Simulation summary

At the r2SCAN+D3(BJ) level, ReMo3SSe7 in Pm shows a ΔEf of -0.64 eV per atom.
At the PET-OMat-S (machine-learned potential) level, Ti3Pt in Cmcm (on the lattice of Hf3Pt) shows a bulk modulus K of 51 GPa.
At the hybrid DFT (HSE06) level, BaCaCdSb2 in Cmc2_1 (+3% [100] uniaxial strain) shows a computed Eg^dir of 0.800 eV, an elastic strain energy of 5.853 meV/atom and an applied uniaxial stress (σ > 0 for tension) of 1.905 GPa.
At the LDA (VWN) level, zincblende cadmium sulphide in F-43m shows an orientationally averaged effective hole mass (harmonic average) of 0.235 m0. Experiment gives CdS (wurtzite, zincblende) a hole mass of 0.8 m_e (300 K).